Calculations on C11H14Cl2N2Sn (space group P-1) with r²SCAN+rVV10 yield an electron effective mass in a direction tilted 7 degrees from the a axis of 0.86 m₀, an electron effective mass in a direction tilted 8 degrees from the c axis of 3.6 m₀ and a conduction-band effective mass 2° off the ac-plane normal of 10 m₀. Calculations on AgCr(SO4)2 (space group C2/m) with r²SCAN+U yield an electron mass parallel to the b-axis of 4.8 m₀ and an electron effective mass in a direction tilted 4 degrees from the a axis of 39 m₀. Calculations on KO3RbTe (space group P321, #150) with DFT (r2SCAN) yield an electron effective mass in the ab plane of 1.1 m₀ and an electron effective mass along [001] of 2.5 m₀. Calculations on AlCu2GaTe4 (space group I-4, #82) with r²SCAN+rVV10 yield an electron effective mass in the ab plane of 0.25 m₀ and an electron effective mass along [001] of 0.26 m₀. With r²SCAN+rVV10, we obtain for C13H9N5O2 (space group P-1) an electron effective mass in a direction tilted 30 degrees from the a axis of 2.9 m₀, an effective electron mass at 7° to the [101] direction of 5.7 m₀ and a conduction-band effective mass 4° off the ac-plane normal of 20 m₀. With r²SCAN+rVV10, we obtain for BeBiCl6Cs (space group P3, #143) an electron effective mass in the ab plane of 2.4 m₀ and an electron effective mass along [001] of 2.1 m₀. Calculations on As2NiRb2 (space group Cmcm, #63) with r²SCAN+rVV10 yield an electron effective mass along [100] of 0.15 m₀, an electron effective mass along [001] of 0.86 m₀ and an electron mass parallel to the b-axis of 12 m₀. Calculations on NaIBr4 (space group C2/c) with r²SCAN+rVV10 yield an electron effective mass in a direction tilted 10 degrees from the a axis of 1.3 m₀, an electron mass parallel to the b-axis of 1.6 m₀ and an electron effective mass along a direction 10° from the reciprocal axis c* of 25 m₀. Calculations on F8HfKNa2 (space group P2/m, #10) with DFT (r2SCAN) yield an electron effective mass along [100] of 10 m₀. With DFT (r2SCAN), we obtain for NbO8RhSr4 (space group Cmmm, #65) an electron effective mass along [100] of 0.28 m₀ and an electron effective mass along [001] of 0.28 m₀. With DFT (r2SCAN), we obtain for INiO6Rh (space group P-31c, #163) an electron effective mass in the ab plane of 1.9 m₀ and an electron effective mass along [001] of 1.8 m₀. With DFT (r2SCAN), we obtain for K2O6PbSe2 (space group R-3m, #166) an electron effective mass in the ab plane of 0.41 m₀ and an electron effective mass along [001] of 0.77 m₀. With r²SCAN+rVV10, we obtain for GeIn2Te6 (space group C2/c, #15) an electron effective mass in a direction tilted 6 degrees from the a axis of 0.31 m₀, an electron mass parallel to the b-axis of 1.3 m₀ and an electron effective mass along a direction 6° from the reciprocal axis c* of 2.0 m₀. Calculations on Ba3Fe2O9W (space group P6_3mc, #186) with r²SCAN+U yield an electron effective mass in the ab plane of 3.2 m₀ and an electron effective mass along [001] of 39 m₀. Calculations on DyEu2NbO6 (space group I4/m, #87) with DFT (r2SCAN) yield an electron effective mass in the ab plane of 1.6 m₀ and an electron effective mass along [001] of 0.89 m₀. Calculations on Cl6KU (space group C2, #5) with r²SCAN+U yield an electron effective mass along a direction 19° from the reciprocal axis c* of 23 m₀, an electron mass parallel to the b-axis of 39 m₀ and an electron effective mass in a direction tilted 19 degrees from the a axis of 41 m₀. Calculations on BiBr6MgTl (space group P-31c, #163) with r²SCAN+rVV10 yield an electron effective mass in the ab plane of 0.85 m₀ and an electron effective mass along [001] of 1.1 m₀. With DFT (r2SCAN), we obtain for EuGe3H2K3O10 (space group Pnma, #62) an electron effective mass along [100] of 6.6 m₀ and an electron effective mass along [001] of 10 m₀. With r²SCAN+rVV10, we obtain for Ba3PSb (space group P2_1/c, #14) an effective electron mass at 4° to the [101] direction of 0.75 m₀, an effective electron mass at 6° to the [10−1] direction of 1.0 m₀ and an electron mass parallel to the b-axis of 1.9 m₀. With DFT (r2SCAN), we obtain for BCaGaO4 (space group Ccc2, #37) an electron effective mass along [001] of 0.47 m₀, an electron mass parallel to the b-axis of 0.55 m₀ and an electron effective mass along [100] of 0.56 m₀. With r²SCAN+U+rVV10, we obtain for Cl8MnSnSr2 (space group P2/m, #10) an electron mass parallel to the b-axis of 0.76 m₀, an electron effective mass in a direction tilted 3 degrees from the c axis of 1.6 m₀ and a me* at 3° from the (100) plane normal of 14 m₀. With DFT (r2SCAN), we obtain for TlBO2 (space group P41) an electron effective mass in the ab plane of 1.4 m₀ and an electron effective mass along [001] of 0.96 m₀. Calculations on C10H18N4O6 (space group P-1, #2) with r²SCAN+rVV10 yield a me* at 2° from the (100) plane normal of 4.8 m₀, an effective electron mass at 15° to the [01−1] direction of 16 m₀ and an effective electron mass at 3° to the [011] direction of 24 m₀. With r²SCAN+rVV10, we obtain for C4H10N14O3 (space group P-1) an electron effective mass in a direction tilted 2 degrees from the a axis of 4.0 m₀ and an electron effective mass in a direction tilted 6 degrees from the c axis of 18 m₀.